Within r²SCAN+rVV10, from the optical spectrum, Al3GaPt2 (space group Pn-3m, cubic) is found to have an intraband plasma energy ħω_p of 7.98 eV.
Within DFT-r2SCAN, AgLa4LiO8 (space group Cmmm, orthorhombic) is found to have a volume of 14.7 Å^3/atom.
antifluorite K2O was studied in G₀W₀@r²SCAN, before the exciton, where its calculated QP gap Eg (G₀W₀, no e–h interaction) equals 3.69 eV.
PdMgH (space group P213, cubic) was studied in DFT-PBEsol, where its phonon-limited electrical resistivity at 300 K in the lowest-resistivity direction equals 20.20 μΩ-cm, its ratio of the resistivity along the least conductive direction to that along the most conductive equals 1.00, its resistivity due to phonon scattering at 77 K, calculated with Ziman's formula equals 2.99 μΩ-cm, its temperature coefficient of the phonon-limited resistivity at 300 K equals 0.43 % per K, its electron mean free time in the Drude model at 300 K equals 30.0 fs and its unscreened plasma energy ħω_p calculated with the PBEsol functional equals 2.84 eV.
AgPtNa (space group F-43m, cubic) was studied in DFT-r2SCAN, where its formation energy equals 0.24 eV/atom.
Within DFT-r2SCAN, cinnabar-type HgO (space group P3121, trigonal) is found to have a largest principal effective mass of holes of 2.73 m_0, a minimum same-k energy spacing between the topmost valence band and the next near the valence band maximum of 0.70 eV and a smallest splitting between the lowest and next conduction bands near the conduction band minimum of 1.65 eV.
Within r²SCAN+rVV10, CoSbSe (space group Pmn21) is found to have a volume of 18.3 Å^3/atom.
Within r²SCAN, of the electrons alone, SnCs2GeBr6 (space group R3m, rhombohedral) is found to have a birefringence of 0.021 and a refractive index (RI) of 2.490.
Ta3O7F (space group Pmmn, orthorhombic) was studied in r²SCAN+rVV10, where its formation energy equals -3.20 eV/atom.
Within DFT-HSE06, cristobalite-type BAsO4 (space group I-4) is found to have a calculated energy gap of 6.88 eV.
Within DFT-r2SCAN, ZrCdCs2Se4 (space group Fddd, orthorhombic) is found to have a net spin moment of 0.00 μB/atom.
Within Boltzmann equation in PET-MAD, on a structure that the potential relaxed and DFT didn't, Sc2AlBO6 (space group P21/m) (temperature: 300) is found to have a coherence (tunnelling) conductivity normalised to total κL at 300 K (BTE, MLIP force constants) of 3 %, a MLIP-BTE ratio of four-phonon to total scattering for heat-conducting modes at T = 300 K of 4 % and a Λ at κ_cum/κL = 0.5 (MLP-based phonon BTE, 300 K) of 32.3 nm.
Within DFT-r2SCAN, MgNi6CdN2 (space group Fm-3m) is found to have a calculated energy gap of 0.00 eV.
TaPa2NaO8 (space group I-42m, tetragonal) was studied in r²SCAN+rVV10, where its volume equals 12.4 Å^3/atom.
Y2CS (space group R-3m) was studied in DFT-r2SCAN, where its formation energy equals -1.54 eV/atom.
HgPd3NaS2 (space group R-3m, rhombohedral) was studied in DFT-r2SCAN, where its net spin moment equals 0.00 μB/atom.
Within DFT-r2SCAN, Y2Be3Si9O24 (space group P6/m) is found to have a volume of 13.2 Å^3/atom.
YC (space group C2/m, monoclinic) was studied in r²SCAN+rVV10, where its hyperbolic bandwidth equals 0.00 eV, its CIELAB chroma C*ab equals 8, its lightness L* equals 68, its redness (a*) equals 6, its CIE b* equals 5 and its minimum principal-axis plasma energy ħω_p,min equals 2.55 eV.
OsLaSi (space group P213, cubic) was studied in DFT-r2SCAN, where its theoretical density equals 8.91 g/cm3, its energy above the convex hull of competing phases equals 163 meV atom⁻¹, its cohesive energy equals 6.12 eV/atom and its total DOS at the Fermi energy equals 0.93 per eV per atom.
Within r²SCAN+rVV10, Tl2I3Br (space group Cmcm, orthorhombic) is found to have a theoretical density of 5.83 g/cm3 and a cohesive energy of 2.27 eV/atom.
CsLiN6 (space group I-42d, tetragonal) was studied in r²SCAN+rVV10, where its orientation-averaged dn/dp equals 28.30 10⁻³ per GPa, its maximum acousto-optical figure of merit n⁶p²/(ρv³) for longitudinal sound waves equals 38.6 10⁻¹⁵ s³/kg and its highest value of the Brillouin figure n⁷p²/(ρv) equals 645 10⁻⁹ m² s/kg.
AgPd5Ac2 (space group I4/mmm, tetragonal) was studied in DFT-r2SCAN, where its resistivity ρ at 300 K equals 5.4 μΩ-cm.
CaTiB2O6 (space group R-3, rhombohedral) was studied in DFT-r2SCAN, where its volume equals 10.4 Å^3/atom.
InNi2Sb (space group P-6m2, hexagonal) was studied in DFT-r2SCAN, where its theoretical density equals 8.61 g/cm3, its cohesive energy equals 3.77 eV/atom and its total DOS at the Fermi energy equals 0.50 per eV per atom.